First-principles data

Formula  Case  Method  Remark  Result
hydroxylated m-ZrO₂(1̄11) slab with 4.5 bridge-bonded OH per nm² of surface  Cl atom (bonded to Mo) of intact adsorbed MoO2Cl2, at a coverage of 0.75/nm²  PBEsol ΔSCF on r²SCAN+rVV10 geometries  not checked against measurements; a bond of the surface opens  Cl 2p3/2 BE shift (reference: Cl attached to Mo in MoO₂Cl₂ vapor) -2.79 eV
α-cristobalite SiO₂(101) surface with 4.9 single silanol groups per nm²  Cl atom (bonded to Hf; accepting an H bond from O; Cl-Hf 2.41 Å; one of 2 alike) of intact adsorbed HfCl4, at a coverage of 0.61/nm²  HSE06 ΔSCF on r²SCAN+rVV10 geometries  not checked against measurements  Cl 2p3/2 BE shift (reference: Cl attached to Hf in HfCl₄ vapor) -1.73 eV
bare amorphous InGaZnO₄ substrate  Cl atom (in ClH2Si; bonded to Si, and to Zn of the surface) of reacted SiH2Cl2 (split into ClH2Si (on O and Zn) and Cl (on Ga)), at a coverage of 0.86/nm²  r²SCAN ΔSCF on r²SCAN+rVV10 geometries  not checked against measurements; one small patch, and a learned potential made the glass; other products may be lower  Cl 2p3/2 BE shift (reference: Cl attached to Si in SiH₂Cl₂ vapor) -0.30 eV; Cl 2p3/2 binding-energy shift excluding final-state relaxation, relative to Cl bound to Si in gaseous SiH₂Cl₂ 1.19 eV; screening contribution to the Cl 2p3/2 binding energy shift with respect to Cl bound to Si in gaseous SiH₂Cl₂ -1.49 eV
clean β-Si₃N₄(101̄0) slab  Cl atom (bonded to Si of the surface; one of 2 alike) of reacted HfCl4 (split into Cl2Hf (on N and Si) and 2 × Cl (on Si)), at a coverage of 0.76/nm²  r²SCAN ΔSCF on r²SCAN+rVV10 geometries  not checked against measurements; other products may be lower  Cl 2p3/2 BE shift (reference: Cl attached to Hf in HfCl₄ vapor) -0.72 eV; Cl 2p3/2 binding-energy shift excluding final-state relaxation, relative to Cl bound to Hf in gaseous HfCl₄ 0.16 eV; screening contribution to the Cl 2p3/2 binding energy shift with respect to Cl bound to Hf in gaseous HfCl₄ -0.88 eV
adsorbate-free Ru(0001)  Cl atom (bonded to 3 Ru of the surface; one of 4 alike) of reacted SnCl4 (split into Sn (on Ru) and 4 × Cl (on Ru)), at a coverage of 0.99/nm²  RPBE ΔSCF on r²SCAN+rVV10 geometries  not checked against measurements; other products may be lower  Cl 2p3/2 BE shift (after adding the work function of the surface without adsorbates, reference: Cl attached to Sn in SnCl₄ vapor) -2.42 eV
F–Si(100)(2×1) with one Si–F bond per dimer atom  Cl atom (in AlCl2; bonded to Al; Cl-Al 2.07 Å) of reacted AlCl3 (split into AlCl2F (with F from the slab, on F) and Cl (on Si)), at a coverage of 0.85/nm²  PBEsol ΔSCF on r²SCAN+rVV10 geometries  not checked against measurements; other products may be lower  Cl 2p3/2 BE shift (reference: Cl attached to Al in AlCl₃ vapor) -1.32 eV
a-Al₂O₃ with OH coverage of 7.2 nm⁻²  Cl atom (bonded to Si; accepting an H bond from O) of intact adsorbed SiHCl3, at a coverage of 0.90/nm²  r²SCAN ΔSCF on r²SCAN+rVV10 geometries  not checked against measurements; one small patch, and a learned potential made the glass; the surface is metastable, as it has a lower form; at best metastable, as a reacted form is lower; a bond of the surface opens  Cl 2p3/2 BE shift (reference: Cl attached to Si in SiHCl₃ vapor) -2.95 eV; Cl 2p3/2 binding-energy shift excluding final-state relaxation, relative to Cl bound to Si in gaseous SiHCl₃ -1.69 eV; screening contribution to the Cl 2p3/2 binding energy shift with respect to Cl bound to Si in gaseous SiHCl₃ -1.26 eV
Si0.5Ge0.5(100)-(2×1), with one H on each dimer atom  Cl atom (bonded to Hf; one of 4 alike) of intact adsorbed HfCl4, coverage 0.82 per nm²  HSE06 ΔSCF on r²SCAN+rVV10 geometries  not checked against measurements; one random arrangement of the alloy  Cl 2p3/2 BE shift (reference: Cl attached to Hf in HfCl₄ vapor) -1.83 eV
bare NiSi(010), in the setting Pnma, whose b is the shortest axis  Cl atom (bonded to Hf, and to Ni of the surface; one of 2 alike) of intact adsorbed HfCl4, coverage 0.89 per nm²  r²SCAN ΔSCF on r²SCAN+rVV10 geometries  not checked against measurements; the thin slab distorts; the surface is metastable, as it has a lower form  Cl 2p3/2 BE shift (after adding the work function of the surface without adsorbates, reference: Cl attached to Hf in HfCl₄ vapor) -2.45 eV; initial-state contribution to the Cl 2p3/2 core-level shift relative to Cl bonded to Hf in gas-phase HfCl₄, with the work function of the adsorbate-free surface added -0.16 eV; final-state term of ΔBE(Cl 2p3/2) vs. Cl bonded to Hf in gas-phase HfCl₄, after adding the work function Φ of the adsorbate-free surface -2.29 eV
fluorinated (1̄11) surface of monoclinic HfO₂ with 18.3 F atoms per nm²  Cl atom (bonded to Si, and to Hf of the surface) of intact adsorbed SiMe3Cl, at a coverage of 0.76/nm²  HSE06 ΔSCF on r²SCAN+rVV10 geometries  not checked against measurements; the surface is metastable, as it has a lower form; a bond of the surface opens  Cl 2p3/2 XPS chemical shift from Cl bound to Si in gas-phase chlorotrimethylsilane (TMSCl) 1.56 eV
Mo(110) surface with a 1/2 ML (2×1) oxygen overlayer in threefold sites  Cl atom (in BCl2; bonded to B) of reacted BCl3 (split into BCl2 (on Mo and O) and Cl (on Mo)), at a coverage of 0.89/nm²  PBEsol ΔSCF on r²SCAN+rVV10 geometries  not checked against measurements; other products may be lower  Cl 2p3/2 BE shift (after adding the work function of the surface without adsorbates, reference: Cl attached to B in BCl₃ vapor) -1.46 eV
adsorbate-free Cu(111)  Cl atom (in C3H7Cl2Si; bonded to Si) of reacted Si(nPr)Cl3 (split into C3H7Cl2Si (on Cu) and Cl (on Cu)), at a coverage of 1.14/nm²  RPBE ΔSCF on r²SCAN+rVV10 geometries  not checked against measurements; other products may be lower  core-level Cl 2p3/2 binding-energy shift (relative to Cl bonded to Si in gaseous Si(nPr)Cl3, after adding the adsorbate-free surface's work function) -2.48 eV
clean Si-Co-Si trilayer-terminated CoSi₂(111)  Cl atom (bonded to Ta; Cl-Ta 2.36 Å) of intact adsorbed TaCl5, at a coverage of 0.91/nm²  PBEsol ΔSCF on r²SCAN+rVV10 geometries  not checked against measurements; at best metastable, as a reacted form is lower; a charge-transfer final state, so the main line may lie higher  Cl 2p3/2 XPS chemical shift from Cl in the 2.27 Å Cl–Ta bond of gas-phase TaCl₅ (work function of the adsorbate-free surface added) -3.19 eV
O-terminated TiN(111) (1 ML of O on the sites of the next N layer, with H on one third of the O atoms)  Cl atom (bonded to Al; accepting an H bond from O) of intact adsorbed AlMe2Cl, at a coverage of 1.08/nm²  r²SCAN ΔSCF on r²SCAN+rVV10 geometries  not checked against measurements; an idealized termination; the hole is probably overscreened in this small cell  core-level Cl 2p3/2 binding-energy shift (relative to Cl bonded to Al in gaseous AlMe2Cl, after adding the adsorbate-free surface's work function) -2.76 eV; final-state (screening) part of the Cl 2p3/2 shift (relative to Cl bonded to Al in gaseous AlMe2Cl, after adding the adsorbate-free surface's work function) -1.57 eV
clean (110) surface of RuAl  Cl atom (in Cl4Ta; bonded to Ta, and to Ru of the surface) of reacted TaCl5 (split into Cl4Ta (on Al and Ru) and Cl (on Al and Ru)), at a coverage of 1.00/nm²  PBEsol ΔSCF on r²SCAN+rVV10 geometries  not checked against measurements; other products may be lower  Cl 2p3/2 XPS chemical shift (work function of the adsorbate-free surface added) from the average of the chemically distinct Cl atoms bonded to Ta in gas-phase TaCl₅ -2.27 eV
bare W(110)  Cl atom (bonded to Hf, and to W of the surface; one of 3 alike) of intact adsorbed HfCl4, coverage 0.88 per nm²  RPBE ΔSCF on r²SCAN+rVV10 geometries  not checked against measurements  Cl 2p3/2 BE shift (after adding the work function of the surface without adsorbates, reference: Cl attached to Hf in HfCl₄ vapor) -2.59 eV